Within PBEsol, ordered PtS0.5Se0.5 (P-6m2) (cell parameters taken from Ni2SSe) is found to have an average nearest-neighbor distance ⟨d_NN⟩ of 2.396 Å and a mean bond length between the Pt site and its 8 nearest neighbours of 2.442 Å.

TiMoSe2Te2 (P3m1) (cell parameters taken from WMoSe2Te2) was studied in r2SCAN+D3(BJ), where its average nearest-neighbor distance ⟨d_NN⟩ equals 2.590 Å and its mean bond length between the Ti site and its 6 nearest neighbours equals 2.631 Å.

Ruddlesden-Popper strontium orthotitanate (under uniaxial strain of +2% in the [100] direction, other dimensions fixed) was studied in r²SCAN, where its average nearest-neighbor distance ⟨d_NN⟩ equals 2.120 Å, its smallest first-neighbour distance of oxygen equals 1.947 Å and its distance from O to its farthest first-shell neighbor equals 1.986 Å.

Within LDA, ScFeGe (P-62m) (cell parameters taken from ScRuGe) is found to have an average nearest-neighbor distance ⟨d_NN⟩ of 2.555 Å and a mean bond length between the Fe site and its 12 nearest neighbours of 2.800 Å.